First-principles data

UBC [Pnma], compare: structure by PBE -> DFT-PBE atomic volume 11.83 Å³ per atom, GGA-PBE formation energy E_form -0.432 eV per atom, max. atomic moment μ_max (PBE) 0.00 Bohr magnetons
tetragonal RbScSiO4 [I-4], compare: mixture by PBE -> DFT-PBE atomic volume 19.52 Å³ per atom, GGA-PBE formation energy E_form -2.880 eV per atom
orthorhombic Y3Pd4Si4 [Immm], compare: mixture by PBE -> DFT-PBE atomic volume 18.00 Å³ per atom, GGA-PBE formation energy E_form -0.958 eV per atom
hexagonal CeOs3B2 [P6/mmm], compare: mixture by PBE -> DFT-PBE atomic volume 13.59 Å³ per atom, GGA-PBE formation energy E_form -0.358 eV per atom